First-principles data

Within r²SCAN+rVV10, a C atom (in a molecule with no bond to the surface; bonded to H, 2 C and Ru; one of 8 alike) of intact adsorbed Ru(EtCp)2 on (-111)-oriented monoclinic HfO2 after surface hydroxylation (2.3 × 10¹⁴ terminal and 2.3 × 10¹⁴ bridging OH groups/cm²) (adsorbate coverage of 0.76 per nm²) is found to have a C–H bond length of 1.08 Å, an internuclear distance of the carbon-carbon bond of 1.43 Å, a C–Ru bond length of 2.17 Å and a vertical position with respect to the top non-H surface atom prior to adsorption of 3.8 Å.